First-principles data

Within PBE0-D3(BJ)/SMD//B3LYP-D4, the wet-etch step in which aqueous OH⁻ breaks the W-O bond of the WO3 cluster model WO2(OH)-OWO2OH (3 extra explicit H2O, [etchant] = 1 M, hydrolysis pathway) (remark: this method missed its lab check; the metal has fewer neighbors than in many solids, so may react far more easily than its film; the metal may hold too few waters; ωB97M-V's barriers on metals are below measured ones; forms with a further bridge, which can be much lower, were left out) is found to have a Gibbs free energy barrier at 25 °C (largest rise from the reactants or any preceding minimum) of 32.1 kJ/mol and a log10 of the reaction rate per bond in 1/s from the Eyring equation at 25 °C with 1 M etchant of 7.2.